Computed values

* BaCaPtAl in R3m, #160, Sr_Ba center, 1-in-7 replacement: r2SCAN energy of substitution -0.15 eV
* BaSrAg2Sb2 in P-3m1, As substituting for Sb, 1 in 8: mBEEF (remark: doubtful: it includes the strain energy of another functional's geometry) energy of substitution 0.07 eV
* Ga5BAs6 in P1, #1, Sb_As center (site 5 of 6), 1-in-24 replacement: PBEsol energy of substitution -0.01 eV
* ZrSi2 in C2/c, Bi substituting for Si (next to 4 Si and 4 Zr), 1 in 20: PET-MAD-S 1.6 (machine-learned potential) energy of substitution 1.45 eV
* ScPdAuCu in I-4m2, #119, Ag_Pd center, 1-in-8 replacement: PET-OMat-S (machine-learned potential) energy of substitution 1.16 eV
* HfTiP in P31m, #157, Zr_Hf center, 1-in-9 replacement: SevenNet-0 (machine-learned potential) energy of substitution -0.14 eV
* Zr6N5 in C2/m, C substituting for N (site 1 of 3), 1 in 15: HSE06 energy of substitution 1.13 eV
* AgGa3As2Se2 in P-4m2, Ca substituting for Ag, 1 in 4: PBEsol energy of substitution -2.42 eV